Simulation summary

1. Ti$_{2}$Rh$_{9}$Cu (space group P4/mmm): r²SCAN states at the Fermi level per eV per atom of its element (Ti 3d) 0.51, states at the Fermi level per eV per atom of its element (Rh 4d) 0.78, states at the Fermi level per eV per atom of its element (Cu 3d) 0.25
2. VCl$_{3}$·6H$_{2}$O (space group P2$_{1}$/c): r2SCAN+U+rVV10 site moments (V) 1.55 μB
3. VSb$_{4}$O$_{12}$ (space group P1): r2SCAN+U log moment slope with log volume 0.38, hydrostatic bulk modulus 120 GPa
4. LiCaCeCl$_{6}$ (space group P$\bar{3}$1c): r2SCAN+U magnetisation 0.049 T
5. Ti$_{3}$Pt$_{4}$As$_{4}$ (space group I$\bar{4}$2m): r²SCAN elastic constant (C11) 178 GPa, elastic constant (C12) 125 GPa, elastic constant (C13) 121 GPa, elastic constant (C33) 176 GPa, elastic constant (C44) 58.0 GPa, elastic constant (C66) 66.2 GPa
6. SrBi$_{2}$ (space group P2$_{1}$/m): r2SCAN+rVV10 states at the Fermi level per eV per atom of its element (Sr 4d) 0.097, states at the Fermi level per eV per atom of its element (Bi 6s) 0.022, states at the Fermi level per eV per atom of its element (Bi 6p) 0.25
7. NiPtGa (space group Pnma): r²SCAN colour CIELAB (L*) 80, colour CIELAB (a*) 1, colour CIELAB (b*) 9, colour CIELAB (C*) 9
8. Mg$_{8}$Pt$_{2}$Sn (space group C2/m): r²SCAN bulk modulus 57 GPa